First-principles data

Within DFT (r2SCAN), a substitutional Ir impurity at the Ti site in AgTi2 [I4/mmm] (on 1 of 18 sublattice sites) (remark: doubtful: this method may have relaxed the cell to another structure than the given one) is found to have a substitutional energy of -0.59 eV. Within DFT-LDA, a substitutional Ag impurity at the vanadium site in C15 V2Ta (on 1 of 16 sublattice sites) (remark: doubtful: it includes the strain energy of another functional's geometry) is found to have a substitutional energy of 0.66 eV. the BiAg5Te6 (010) surface [C2/m] (12.4 Å thick layer) was studied in hybrid DFT (HSE06), where its calculated bandgap equals 0.00 eV. PtCoFe4 [P2/m] was studied in DFT-LDA, where its DOS within ~0.4 eV of EF equals 0.960 states/eV per atom, its degree of spin polarisation around EF equals -54.84 % and its largest local spin magnetic moment μ_spin equals 2.629 μ_B.